Computed values

Formula & Symmetry & Method & Unscreened intraband plasma energy [eV] & Lowest principal unscreened plasma frequency [eV] & Lowest plasmon energy ħω_pl [eV] & Solar energy absorption of an opaque layer [%] & Daylight transmission at 10 nm thickness [%] & Spectral extent of optical hyperbolicity [eV] \\
\hline
tetragonal LaNbRuGe2 & I-4m2, No. 119 & r2SCAN meta-GGA & 2.93 & 2.74 & 15.78 & 48 & 25 & 0.00 \\
Y2AgGe3 & Fmmm & r2SCAN meta-GGA & 2.84 & 2.61 & 15.15 & 46 & 20 & 0.00 \\